Simulation summary

monoclinic Al₃Na₂KF₁₂ in C2; r²SCAN; volume per atom 14 Å³/atom
LuCoNi3P2 in Pmn21; PBEsol; volume per atom 12 Å³/atom